DFT results

Calculations on an O atom (bonded to 3 In and 1 Zn; 3.59 Å from the defect) at an O vacancy (charge +2; the missing O was bonded to 1 Ga and 3 Zn; nearest metals Zn at 2.4 Å, Zn at 2.5 Å, Zn at 2.6 Å, Ga at 2.7 Å and In at 3.1 Å) in amorphous In-Ga-Zn oxide (In:Ga:Zn = 3:2:1) with HSE06 on r2SCAN geometries (remark: such values missed their lab check; a learned potential made the glass) yield a NQCC C_Q for ¹⁷O of 2.46 MHz.
With r2SCAN meta-GGA, we obtain for an O atom (bonded to 4 Zn; 3.80 Å from the defect) at an O vacancy (charge +2; the missing O was bonded to 1 Ga and 3 Zn; nearest metals Zn at 2.0 Å, Zn at 2.1 Å, Zn at 2.1 Å, Ga at 2.5 Å and Zn at 3.2 Å) in amorphous In-Ga-Zn oxide (In:Ga:Zn = 1:3:6) (remark: such values missed their lab check; a learned potential made the glass; the sign means little, as η is near 1) a NQCC C_Q for ¹⁷O of -2.06 MHz and an asymmetry parameter of the nuclear quadrupole interaction of 0.94.
With LAK on r2SCAN geometries, we obtain for an O atom (bonded to 4 In at 2.10 to 2.22 Å) in a-InGaZnO (In:Ga:Zn = 4:1:1) (defect-free quenched configuration #7) (remark: such values missed their lab check; a learned potential made the glass; the sign means little, as η is near 1) a NQCC C_Q for ¹⁷O of -1.94 MHz.
Calculations on an O atom (bonded to 1 In, 1 Ga and 1 Zn; to 1 In, 2 Ga and 1 Zn without the defect; 1.82 Å from the defect) at interstitial H (charge +1; as a hydroxyl; nearest metals Ga at 2.3 Å, Ga at 2.6 Å, In at 2.8 Å, Zn at 2.9 Å and In at 3.0 Å) in amorphous InGaZnO<sub>4</sub> quenched at 3 K/ps with HSE06 on r2SCAN geometries (remark: such values missed their lab check; a learned potential made the glass; includes a lasting rearrangement of the glass) yield a NQCC C_Q for ¹⁷O of -3.14 MHz.
With r2SCAN meta-GGA, we obtain for an O atom (bonded to 3 In; 3.78 Å from the defect) at interstitial H (charge +1; as a hydroxyl; nearest metals In at 2.5 Å, In at 2.5 Å, In at 2.6 Å, In at 2.9 Å and Ga at 3.0 Å) in amorphous InGaO_x (In/Ga = 2/1) (remark: such values missed their lab check; a learned potential made the glass) a NQCC C_Q for ¹⁷O of 4.77 MHz and an asymmetry parameter of the nuclear quadrupole interaction of 0.72.
With HSE06 on r2SCAN geometries, we obtain for an O atom (neighbours In at 2.22 Å (which has 5 O), In at 2.24 Å (5 O), Ga at 2.24 Å (5 O), In at 2.30 Å (5 O); 2.42 Å from the defect) at an O vacancy (charge +2; the missing O was bonded to 2 In and 1 Ga; nearest metals In at 1.9 Å, In at 2.3 Å, Ga at 2.6 Å, Ga at 3.1 Å and In at 3.2 Å) in amorphous InGaO_x (In/Ga = 1/1) (remark: such values missed their lab check; a learned potential made the glass) a NQCC C_Q for ¹⁷O of -3.51 MHz and an asymmetry parameter of the nuclear quadrupole interaction of 0.69.
Calculations on an O atom (bonded to 1 In, 1 Ga and 2 Zn; 3.87 Å from the defect) at interstitial H (charge +1; as a hydroxyl; nearest metals Zn at 2.4 Å, Zn at 2.6 Å, Ga at 2.6 Å, In at 2.8 Å and Ga at 2.8 Å) in a-InGaZnO (In:Ga:Zn = 1:1:2) with r2SCAN meta-GGA (remark: such values missed their lab check; a learned potential made the glass) yield a NQCC C_Q for ¹⁷O of 3.34 MHz and an asymmetry parameter of the nuclear quadrupole interaction of 0.43.
Calculations on an O atom (bonded to 3 Ga and 1 Zn; 3.13 Å from the defect) at interstitial H (charge -1; as a hydroxyl; nearest metals Ga at 2.4 Å, Ga at 2.5 Å, Ga at 2.6 Å, Ga at 2.6 Å and Ga at 2.9 Å) in amorphous Ga-Zn oxide (Ga:Zn = 5:1) with LAK on r2SCAN geometries (remark: such values missed their lab check; a learned potential made the glass; metals trap two of the electrons; includes a lasting rearrangement of the glass) yield a NQCC C_Q for ¹⁷O of 2.14 MHz.
Calculations on an O atom (of a hydroxyl; neighbours Ga at 1.98 Å (which has 4 O), In at 2.24 Å (5 O), In at 2.31 Å (6 O); H at 1.031 Å; 1.03 Å from the defect) at interstitial H (charge +1; as a hydroxyl; nearest metals In at 2.6 Å, In at 2.7 Å, Ga at 2.7 Å, In at 2.8 Å and In at 3.0 Å) in a-InGaZnO (In:Ga:Zn = 2:1:2) with HSE06 on r2SCAN geometries (remark: such values missed their lab check; a learned potential made the glass; the sign means little, as η is near 1) yield a NQCC C_Q for ¹⁷O of -3.02 MHz and an asymmetry parameter of the nuclear quadrupole interaction of 0.97.
With HSE06 on r2SCAN geometries, we obtain for an O atom (bonded to 3 Ga; 3.22 Å from the defect) at an O vacancy (charge +2; the missing O was bonded to 3 Ga; nearest metals Ga at 1.6 Å, Ga at 2.4 Å, Ga at 3.1 Å, In at 3.3 Å and Ga at 3.6 Å) in amorphous InGaO_x (In/Ga = 1/5) (remark: such values missed their lab check; a learned potential made the glass; includes a lasting rearrangement of the glass) a NQCC C_Q for ¹⁷O of 5.22 MHz.
With HSE06 on r2SCAN geometries, we obtain for an O atom (bonded to 4 Zn; 3.34 Å from the defect) at an O vacancy holding one H (charge +1; as H on metal; the missing O was bonded to 4 Zn; nearest metals Zn at 1.7 Å, Zn at 2.0 Å, Zn at 2.2 Å, Zn at 2.7 Å and Zn at 3.2 Å) in amorphous GaZnO_x (Ga/Zn = 1/2) (remark: such values missed their lab check; a learned potential made the glass) a NQCC C_Q for ¹⁷O of -2.77 MHz.
With HSE06 on r2SCAN geometries, we obtain for an O atom (bonded to 4 In; 2.99 Å from the defect) at interstitial H (charge -1; as H on metal; nearest metals In at 1.9 Å, In at 2.0 Å, In at 2.9 Å, Zn at 3.1 Å and Zn at 3.4 Å) in amorphous InZnO_x (In/Zn = 5/1) (remark: such values missed their lab check; a learned potential made the glass; usually not the lowest form at this charge) a NQCC C_Q for ¹⁷O of -2.31 MHz.
With HSE06 on r2SCAN geometries, we obtain for an O atom (bonded to 1 In, 1 Ga and 1 Zn; 3.26 Å from the defect) at an O vacancy with one H 3.9 Å away (charge -1; as H on metal; the missing O was bonded to 1 In and 2 Ga; the metals nearest to the vacant site are In at 1.4 Å, Ga at 1.7 Å, Zn at 2.2 Å, Ga at 2.8 Å and Zn at 3.6 Å) in a-InGaZnO (In:Ga:Zn = 1:2:1) (remark: such values missed their lab check; a learned potential made the glass; metals trap two of the electrons, and in HSE06 such forms are almost never as stable as charge +1) a NQCC C_Q for ¹⁷O of -3.77 MHz.
With LAK on r2SCAN geometries, we obtain for an O atom (bonded to 1 In, 2 Ga and 1 Zn at 1.85 to 2.24 Å) in a-InGaZnO (In:Ga:Zn = 1:4:1) (defect-free quenched configuration #3) (remark: such values missed their lab check; a learned potential made the glass) a NQCC C_Q for ¹⁷O of -1.85 MHz.
Calculations on an O atom (bonded to 2 Ga and 1 Zn at 1.84 to 1.96 Å) in amorphous In-Ga-Zn oxide (In:Ga:Zn = 3:1:1) (defect-free, quenched sample 6) with r2SCAN with semicore states (remark: such values missed their lab check; a learned potential made the glass) yield a NQCC C_Q for ¹⁷O of 6.01 MHz.
Calculations on an O atom (bonded to 1 Ga and 2 Zn; to 2 Ga and 2 Zn without the defect; 3.55 Å from the defect) at interstitial H (charge -1; as a hydroxyl; nearest metals Zn at 2.3 Å, Ga at 2.4 Å, Zn at 2.9 Å, Ga at 2.9 Å and Ga at 3.1 Å) in amorphous Ga-Zn oxide (Ga:Zn = 2:1) with HSE06 on r2SCAN geometries (remark: such values missed their lab check; a learned potential made the glass; metals trap two of the electrons; includes a lasting rearrangement of the glass) yield a NQCC C_Q for ¹⁷O of -4.33 MHz.
Calculations on an O atom (bonded to 3 In and 1 Ga; 3.96 Å from the defect) at interstitial H (charge -1; as H on metal; nearest metals In at 1.8 Å, In at 1.9 Å, Zn at 2.7 Å, Zn at 3.4 Å and In at 3.4 Å) in a-InGaZnO (In:Ga:Zn = 5:1:3) with HSE06 on r2SCAN geometries (remark: such values missed their lab check; a learned potential made the glass; usually not the lowest form at this charge; includes a lasting rearrangement of the glass) yield a NQCC C_Q for ¹⁷O of -3.22 MHz.
With LAK on r2SCAN geometries, we obtain for an O atom (bonded to 1 In, 1 Ga and 2 Zn; 3.43 Å from the defect) at an O vacancy (charge +2; the missing O was bonded to 4 Zn; nearest metals Zn at 1.9 Å, Zn at 2.0 Å, Zn at 2.2 Å, Zn at 2.5 Å and Zn at 3.4 Å) in a-InGaZnO (In:Ga:Zn = 1:1:4) (remark: such values missed their lab check; a learned potential made the glass; includes a lasting rearrangement of the glass) a NQCC C_Q for ¹⁷O of 2.25 MHz.
With r2SCAN meta-GGA, we obtain for an O atom (bonded to 1 Ga and 2 Zn; 2.81 Å from the defect) at an O vacancy holding one H (charge +1; as H on metal; the missing O was bonded to 4 Zn; nearest metals Zn at 1.8 Å, Zn at 1.9 Å, Zn at 2.6 Å, Zn at 2.7 Å and Zn at 3.1 Å) in amorphous GaZnO_x (Ga/Zn = 1/5) (remark: such values missed their lab check; a learned potential made the glass) a NQCC C_Q for ¹⁷O of 3.57 MHz and an asymmetry parameter of the nuclear quadrupole interaction of 0.64.
Calculations on an O atom (bonded to 2 In and 2 Zn; 3.27 Å from the defect) at an O vacancy holding one H (charge +1; as H on metal; the missing O was bonded to 1 In and 3 Zn; nearest metals Zn at 2.0 Å, Zn at 2.2 Å, In at 2.6 Å, Zn at 2.7 Å and Zn at 3.2 Å) in amorphous InZnO_x (In/Zn = 1/5) with HSE06 on r2SCAN geometries (remark: such values missed their lab check; a learned potential made the glass) yield a NQCC C_Q for ¹⁷O of -2.52 MHz.
With r2SCAN meta-GGA, we obtain for an O atom (bonded to 3 In and 1 Zn; 2.87 Å from the defect) at an O vacancy (charge 0; the missing O was bonded to 4 In; nearest metals In at 2.0 Å, In at 2.0 Å, In at 2.5 Å, In at 2.6 Å and In at 3.3 Å) in amorphous InZnO_x (In/Zn = 2/1) (remark: such values missed their lab check; a learned potential made the glass; it may ionize in a larger cell; includes a lasting rearrangement of the glass) a NQCC C_Q for ¹⁷O of 2.84 MHz and an asymmetry parameter of the nuclear quadrupole interaction of 0.05.
With LAK on r2SCAN geometries, we obtain for an O atom (bonded to 1 In and 3 Ga; 3.99 Å from the defect) at an O vacancy (charge +2; the missing O was bonded to 2 In and 2 Ga; nearest metals Ga at 2.2 Å, In at 2.4 Å, In at 2.5 Å, Ga at 3.0 Å and Ga at 3.3 Å) in a-InGaZnO (In:Ga:Zn = 2:3:1) (remark: such values missed their lab check; a learned potential made the glass) a NQCC C_Q for ¹⁷O of 2.82 MHz.
With LAK on r2SCAN geometries, we obtain for an O atom (bonded to 4 Zn; 3.06 Å from the defect) at interstitial H (charge -1; as H on metal; nearest metals Zn at 1.6 Å, Zn at 1.7 Å, Zn at 2.7 Å, In at 2.9 Å and Zn at 3.2 Å) in amorphous InZnO_x (In/Zn = 1/3) (remark: such values missed their lab check; a learned potential made the glass; usually not the lowest form at this charge; includes a lasting rearrangement of the glass; the sign means little, as η is near 1) a NQCC C_Q for ¹⁷O of 1.26 MHz.
Calculations on an O atom (bonded to 3 In and 2 Zn; to 3 In and 1 Zn without the defect; 3.06 Å from the defect) at interstitial H (charge -1; as a hydroxyl; nearest metals Ga at 2.4 Å, In at 2.6 Å, In at 2.7 Å, In at 2.7 Å and In at 3.2 Å) in amorphous In-Ga-Zn oxide (In:Ga:Zn = 10:1:1) with HSE06 on r2SCAN geometries (remark: such values missed their lab check; a learned potential made the glass; metals trap two of the electrons, and in HSE06 such forms are almost never as stable as charge +1; includes a lasting rearrangement of the glass; the sign means little, as η is near 1) yield a NQCC C_Q for ¹⁷O of 2.08 MHz.